Computed values

hydroxylated h-La2O3(0001) with 10.0 OH nm⁻², C atom (in C2H3O2; bonded to 2 O and C) of the adsorbed product of the step OH* + AcOH → OAc* + H2O, adsorbed at an areal density of 0.83/nm² by r²SCAN on r²SCAN+rVV10 geometries (remark: one of several forms of this termination; the surface is metastable, as it has a lower form; the product may have lower forms) → Bader charge of C (ground state) 1.66 e